AgCdAlTe3 (Cm), (010) surface, 6.6 Å film; DFT-HSE06; ionization potential: 5.75 eV
Ga5P2Sb3 (Imm2), (100) surface, 6.2 Å film; r2SCAN-L; ionization potential: 5.04 eV
Ba$_{2}$CdZnO$_{2}$S$_{2}$ (11$\bar{2}$0) (P3m1, no. 156), slab thickness = 4.1 Å; r2SCAN+rVV10; ionization potential: 4.52 eV
Ba2SeTe (Pmmn), (001) surface, 9.6 Å film; HSEsol; ionization potential: 4.58 eV